crystal  system  method  calculated VBM–CBM gap [eV]  expt.
PbSe  two-dimensional structure  optB88-vdW  2.02  -
B1 LiCl  +2.4% biaxial strain parallel to (110)  GW (G0W0@PBE)  8.88  unstrained LiCl (rock-salt, Fm-3m): band gap 9.5 eV (approximate)